First-principles data

A two-dimensional structure of Br6SiZn was studied in PBE, where its electron affinity equals 4.50 eV.